DFT results

Q: What does DFT-LDA give for monoclinic CrTi2HfN4 (P2/m, #10) (+0.8% biaxial strain in the (001) plane)?
A: The total magnetic moment per atom is 0.13 μB per atom.

Task: estimate the PET-OMAD-S (machine-learned potential) result for trigonal MoGeC2 (P3m1, #156).
Answer: elastic modulus C44 16.07 GPa